4H-carborundum [No. 186], complex formed by antisite C on the Si sublattice and Mg replacing Si, 4H polytype, charge +1, spin 3/2, on the hexagonal site of Si and the quasi-cubic site of Si, about Cs symmetry, nucleus: Si with 4 C at 1.87 to 1.88 Å, 1.87 Å from the atom with the most spin by r²SCAN on HSE06 geometries (remark: the isotropic part lacks core polarization) → isotropic ²⁹Si hyperfine coupling a 10.5 MHz, axial ²⁹Si hyperfine coupling b (A∥ = a + 2b) 0.21 MHz
Al/Nb co-substituted Sr$_{5}$Ti$_{4}$O$_{13}$ (Ruddlesden-Popper phase, 1 Al and 1 Nb replacing Ti in 2 f.u.), lowest-energy arrangement found, stress-free, space group C2, axes of the ideal Ruddlesden-Popper cell with a ≤ b, single domain at 0 K, clamped strain by DFT-PBEsol (remark: the same calculation in r2SCAN+rVV10 missed its lab check) → lowest principal static permittivity 34.2, middle principal static permittivity 225, highest principal static permittivity 245
amorphous indium zinc oxide with an atomic In:Zn ratio of 1:3, O atom (neighbours Zn at 2.00 Å (which has 4 O), Zn at 2.00 Å (4 O), Zn at 2.09 Å (4 O), In at 2.16 Å (5 O); 3.21 Å from the defect) at an O vacancy (charge 0; the missing O was bonded to 2 In and 2 Zn; nearest metals In at 1.5 Å, In at 2.0 Å, Zn at 2.5 Å, Zn at 2.9 Å and Zn at 3.0 Å), 1 eV broadening, energies calibrated against the measured ZnO peak by r²SCAN with half a core hole (remark: not checked against measurements; a learned potential made the glass; includes a lasting rearrangement of the glass) → peak cross-section of the O K-edge absorption (1st of 3 peaks) 1.14 Mb, peak cross-section of the O K-edge absorption (2nd of 3 peaks) 1.26 Mb, peak cross-section of the O K-edge absorption (3rd of 3 peaks) 0.50 Mb
hydroxylated α-cristobalite SiO$_{2}$(101) (single silanols, 4.9 OH/nm²), band of the O-H stretch of OH bonded to Mg and Si (one mode per cell) at the reacting site after the step O-SiMe3* + MgCp2 → O-Mg(C5H5)* + Si(C5H5)Me3 (earlier: SiMe3(NMe2) binds at O-H and loses NMe2 as HNMe2), simulation cell of 1.6 nm² by rev-vdW-DF2 (remark: such values missed their lab check in r2SCAN+rVV10; the product may have lower forms) → harmonic wavenumber 3628 cm-1
MoO$_{2}$Cl$_{2}$* on m-ZrO$_{2}$(001) fluorinated with 7.5 bridging F per nm², non-dissociative adsorption, θ = 0.93 nm⁻² by ωB97M-V//r²SCAN+rVV10 (remark: not checked against measurements) → adsorption energy (negative if bound) -2.10 eV
the aqueous cleavage of the Si-O bond of Si(OH)3-OH by water, 4 further explicit waters, in pure water, associative path by DLPNO-CCSD(T)/CBS//B3LYP-D4 plus ωB97M-V/SMD solvation (remark: this method missed its lab check) → Gibbs energy barrier at 25 °C (largest rise from the reactants or any minimum reached first) 97.7 kJ/mol, log10 of the Eyring rate per bond in s⁻¹ (25 °C, in pure water) -4.3
thermal ALD of MoSi2 on Si-terminated hexagonal MoSi2(10-11) from MoH2Cp2, then Si3H8, doses: 10 Pa for 2 s then 100 Pa for 10 s, with 5 s purges by a mean-field microkinetic model on r²SCAN+rVV10//rev-vdW-DF2 (worse than guessing on published processes) (remark: this model missed its lab check; growth from the precursor alone may be false; the model has no sink for the precursor's carbon, so any that stays limits growth; saturation is unsure, as dense layers rebuild the surface; no growth of MoSi2, with solid C favoured; that may be false, as this functional puts deposition too far uphill; not yet steady) → net Mo growth per cycle (400 °C) 0.016 atoms/nm², net Si growth per cycle (400 °C) 0.031 atoms/nm²
gas-phase dissociative electron attachment e⁻ + Pt(CO)2(NCMe) → Pt(CO)2⁻ + MeCN, NCMe: acetonitrile by ωB97M-V//ωB97X-D3(BJ) (remark: not checked against measurements) → thermochemical threshold energy at 0 K -0.40 eV